Simulation summary

With HSE06 hybrid DFT, we obtain for the Ge_{La}–Ge_{La} pair in hexagonal La2O3 (charge -1, spin 1/2, about C1 symmetry, nucleus: La with 7 O at 2.30 to 2.93 Å, 3.82 Å from the atom with the most spin) (remark: this charge is never the stable one; the isotropic part lacks core polarization) a smallest-magnitude principal value of the HFC tensor A(¹³⁹La) of 29.2 MHz, a principal ¹³⁹La hyperfine coupling of second-largest magnitude of 29.3 MHz and an eigenvalue of the ¹³⁹La hyperfine interaction tensor with the largest absolute value of 36.7 MHz.